Ca1 O12 P3 Ti1 W1 [#9] | r2SCAN+U | ΔE_hull: 14 meV atom⁻¹ | calculated density: 3.85 g/cc
Fe1 Ga3 Ge2 Zr3 [#189] | DFT (r2SCAN) | resistivity–mean free path product along the worst axis: 26.3 ×10⁻¹⁶ Ω m²
ordered Pd2Sn0.5Ge0.5 [#62] | DFT (r2SCAN) | volume per atom: 16.1 Å^3/atom
Al3 Mo1 [#71] | DFT (r2SCAN) | resistivity–mean free path product along the worst axis: 28.6 ×10⁻¹⁶ Ω m²
InGa4 [I4/mmm] | DFT (r2SCAN) | calculated density: 6.41 g/cc
Au1 Pd1 Sr1 [#12] | DFT (r2SCAN) | ω_p: 4.25 eV | Fermi velocity v_F (rms): 6.95 ×10⁵ m/s | ρλ: 19.3 ×10⁻¹⁶ Ω m² | lowest plasma frequency ω_p: 2.99 eV | largest intraband plasma frequency: 4.82 eV | ρ_0λ along the best axis: 15.0 ×10⁻¹⁶ Ω m²
Ba3 Bi3 Ge2 [#12] | r2SCAN+rVV10 | smallest germanium–germanium separation d_min: 2.65 Å | shortest Ge–Bi bond length: 2.75 Å | smallest bismuth–bismuth separation d_min: 3.44 Å | shortest Ba–Ge bond length: 3.45 Å | shortest Ba–Bi bond length: 3.51 Å
F6 Np1 Rb1 Tl1 [#163] | r2SCAN+U | electric field gradient V_zz at F: 3.22 ×10²¹ V/m² | η_Q(F): 0.29
Rb3SrCd2F9 [P-3m1] | DFT (r2SCAN) | effective mass of electrons: 0.52 m₀
Mg2Zr2Zn [I4/mmm] | DFT (r2SCAN) | volume per atom: 20.6 Å^3/atom
VCr2B6 [P6/mmm] | DFT (r2SCAN) | perceptual lightness L*: 80 | CIE 1976 a* coordinate: -1 | color parameter b*: 10 | chroma in the CIE L*a*b* colour space: 10
TiCoNiIr [Pmmm] | DFT (r2SCAN) | shear elastic modulus: 118 GPa | tensile modulus: 302 GPa | negative ratio of transverse to axial strain: 0.28 | calculated density: 11.8 g/cc | bulk modulus: 224 GPa | elastic anisotropy index Aᵁ: 0.63